Calculated properties

* chalcopyrite CuBSe2, +1.5% (001) biaxial strain: rVV10 calculated min. direct gap 1.355 eV
* V2W2C3 (Imm2): PET-OMat-S (machine-learned potential) ΔEf -0.24 eV/atom
* orthorhombic Pt5Tl (Cmmm, no. 65): r2SCAN+rVV10 density of states within about 0.2 eV of the Fermi energy 0.928 states/eV per atom
* trigonal EuMn2Bi2 (P-3m1, no. 164): r2SCAN+SOC (remark: not the ground state) density of states within about 0.2 eV of the Fermi energy 1.020 states/eV per atom, maximum local spin moment 6.564 μB, maximum absolute site-resolved orbital moment m_orb 0.230 μB
* trigonal CsTlTiF6 (P312, no. 149): r²SCAN frequency of the lowest Γ-point optical mode (negative values denote imaginary frequencies) -46.23 cm^-1, average electronic part of the relative permittivity 2.268, n∞ (orientational average) 1.506
* tetragonal ordered AlAs0.25Sb0.75 (I-42m, no. 121): PBEsol average volume per atom 27.5 Å³/atom
* RbLaTl2I6 (R3): PBEsol hole effective mass (harmonic mean over directions) 0.823 m_0, G_Hill 2.22 GPa, polycrystalline Young's modulus (Hill) 6.24 GPa, C11 15.67 GPa, C12 12.59 GPa
* tetragonal SrMg2CuGa (I4mm, no. 107): SOGGA11 density of states within about 0.2 eV of the Fermi energy 0.671 states/eV per atom
* Rh2Ni4AlGe5 (I4/mmm): PET-OMat-S (machine-learned potential) (remark: without LO-TO splitting) highest optical phonon frequency at Γ 287 cm^-1
* InPS3Se (P1), -1.5% uniaxial strain along [001]: HISS calculated E_gap 3.60 eV
* trigonal Ti2PtS4Se2 (P3m1, no. 156): r2SCAN+D3(BJ) density ρ 5.287 g/cm3, average distance from each atom to its closest neighbor 2.439 Å, lattice constant a 3.503 Å, lattice parameter c 17.05 Å, average Ti-site bond length (6 nearest neighbors) 2.466 Å
* monoclinic HfSn2PtS8 (C2/m, no. 12): PET-OMAD-S (machine-learned potential) bulk elastic modulus 38 GPa
* tetragonal LiBaInBi2 (I-4m2, no. 119): PET-OMat-S (machine-learned potential) bulk elastic modulus 31 GPa
* SrAuSF (P4/nmm): HSE06 average volume per atom 18.8 Å³/atom
* Mg4AlSn (P4/mmm): MS-B86bl ΔEf -0.02 eV/atom
* tetragonal ordered In0.25Ga0.5Al0.25 (P4/mmm, no. 123): HSE06 (remark: doubtful: it relaxed to a cell whose proportions differ from the given one's by over 8%) average volume per atom 19.8 Å³/atom
* YAuOS (Cmme): PBEsol average volume per atom 17.1 Å³/atom
* rhombohedral Ag2Si (R-3m, no. 166): MACE-MPA-0 (machine-learned potential) (remark: without LO-TO splitting) highest optical phonon frequency at Γ 286 cm^-1
* KTlS (P3m1): PBEsol+D3(BJ) average volume per atom 29.4 Å³/atom
* tetragonal Mg2AuGaS4 (I-42m, no. 121): HLE16 effective mass of electrons 0.31 m_0
* trigonal Y3As2Bi (P-3m1, no. 164), -0.8% (0001) biaxial strain: HSE06 density of states within about 0.2 eV of the Fermi energy 0.150 states/eV per atom, strain energy 1.234 meV per atom, average in-plane stress (tensile positive) -0.877 GPa
* orthorhombic TaWNiCu (Pmmm, no. 47): r2SCAN+rVV10 density of states within about 0.2 eV of the Fermi energy 0.709 states/eV per atom, mean magnitude of the group velocity on the Fermi surface 4.001 10⁵ m/s
* rhombohedral K2LuTlI6 (R3, no. 146): r2SCAN+D3(BJ)-ATM hole effective mass (harmonic mean over directions) 1.377 m_0
* BaEu4Cd (P4/mmm): PET-OMat-S (machine-learned potential) G_Hill 9.79 GPa, polycrystalline Young's modulus (Hill) 23.45 GPa, C11 28.56 GPa, C12 3.36 GPa, C13 8.36 GPa, C33 19.45 GPa